Computed values

1. Zn2SnCdTe4 (100) surface (space group C2/m, No. 12), 20.5 Å film: GGA-PBEsol E_vac − E_F 4.46 eV
2. NiV2Si2 (001) surface (space group C2/m, No. 12), 15.2 Å film: r²SCAN E_vac − E_F 4.32 eV
3. NiNb2 (100) surface (space group I4/mcm, No. 140), 12.3 Å film: GGA-PBEsol E_vac − E_F 3.77 eV
4. InPdRhY (110) surface (space group F-43m, No. 216), 7.0 Å film: HISS E_vac − E_F 3.67 eV